DFT results

In3GaTeSe3 (space group Pm)
functional: r²SCAN+D3(BJ)
directionally averaged hole effective mass (harmonic mean): 0.228 m_0
energy relative to the composition-weighted average of In$_3$GaSe$_4$ and In$_3$GaTe$_4$ in their R3m forms: 20.03 meV/atom

HgZn$_3$SSe$_3$ (space group Cm, monoclinic)
functional: EV93
directionally averaged hole effective mass (harmonic mean): 0.305 m_0